compound; symmetry; system; theory; remark; result
Al7P4As3; P1; -; SCAN+rVV10; -; "computed widest band gap in the vicinity of the Fermi level 1.760 eV; computed energy of the lowest unoccupied state relative to the highest occupied state 1.760 eV"
(100)-oriented TaZr2Si2 surface; P4/mbm; t_film = 13.7 Å; r2SCAN+SOC; -; average DOS within approximately ±0.2 eV of the Fermi level 0.713 states/eV per atom
(100)-oriented Zn4Rh2Mg3 surface; C2/m; t_film = 12.5 Å; HSE; -; WF 3.74 eV
(010)-oriented RuSb surface; Pnma; t_film = 5.7 Å; PET-OMat-S (machine-learned potential); -; surface energy per unit area 1.47 J m-2
ZrHf3Pb2Ba2O12; P-4m2; -; LDA; doubtful: it includes the strain energy of another functional's geometry; formation energy -3.28 eV/atom
KMnCl3 (potassium manganese chloride); I4/mcm; S_Cl (2-fold site), 1 out of 24; GGA-PBEsol; -; "cell spin magnetic moment 1 μB; largest on-site spin moment 4.298 μB"
(100)-oriented InAgKCl6 surface; C2; t_film = 10.4 Å; LDA; doubtful: it includes the strain energy of another functional's geometry; surface energy per unit area 0.25 J m-2
(10-10)-oriented TiMgN2 surface; R-3m; t_film = 3.5 Å; HSE; -; computed energy band gap 1.74 eV